Computed values

Crystal, Case, Functional, Remark, Result
α-cristobalite SiO2(101) with 4.9 single silanols per nm², "reaction O-AlH2(NEtMe2)* + NH3 → O-AlH(NH2)(NEtMe2)* + H2 (co-reactant's ligand exchange; following O-H* + AlH3(NEtMe2) → O-AlH2(NEtMe2)* + H2; the grafted Al is bonded to one O of the surface), 1.63 nm² cell", rev-vdW-DF2//r2SCAN+rVV10, r2SCAN+rVV10 missed its lab check on barriers; a lower path may exist, activation barrier (from the adsorbed state) 0.58 eV; transition-state energy (relative to the separated reactants) -0.14 eV; reverse barrier (from the adsorbed products) 0.81 eV
H-terminated Si(100)-(2×1) with one H per dimer atom, "reaction Si-H* + Si(NMe2)4 → Si-Si(NMe2)3* + HNMe2 (ligand exchange on a hydrogen-ended surface), computational cell spanning 1.18 nm^2", r2SCAN+rVV10, not checked against measurements; a higher saddle may lie on the way; the saddle covers only part of the step, "activation barrier (from the adsorbed state) 1.86 eV; transition-state energy (relative to the separated reactants) 1.25 eV; reverse barrier (from the adsorbed products) 1.56 eV; overall barrier (largest rise from any state to a later one, desorption included) 1.86 eV"
"Ge(100)-(2×1), with one H on each dimer atom", "reaction Ge-H* + Zr(NMe2)4 → Ge-Zr(NMe2)3* + HNMe2 (ligand exchange on a hydrogen-ended surface), 1.28 nm² cell", r2SCAN+rVV10, not checked against measurements, "activation barrier (from the adsorbed state) 0.24 eV; transition-state energy (relative to the separated reactants) -0.46 eV; reverse barrier (from the adsorbed products) 0.60 eV; overall barrier (largest rise from any state to a later one, desorption included) 0.52 eV"
"β-Si3N4(0001) (NH2: 6.0 nm⁻², NH: 6.0 nm⁻²)", "etch step (*N)2SiF2 + HCl(g) + NH3(g) → (*N)SiClF2 + *NH + NH3(g) (HCl breaking the Si-N back bond, with NH3 as the proton's relay; once the site has reacted with 1 HF; the site also has a dative bond to *NH2), lateral cell size: 1.50 nm²", RPBE//r2SCAN+rVV10, r2SCAN+rVV10 missed its lab check on barriers; a higher saddle may lie on the way; other bonds change too; the saddle covers only a later part of the step, activation barrier (from the adsorbed state) 3.43 eV; transition-state energy (relative to the separated reactants) 2.70 eV